- BaInTeO6 in P312: DFT (PBEsol) density of states within about 0.4 eV of the Fermi level 0.736 states/eV per atom
- Pt$_{3}$Ca$_{4}$ (10-11) in R-3m, #166, slab thickness = 4.1 Å: DFT (PBEsol) surface energy 0.80 J/m²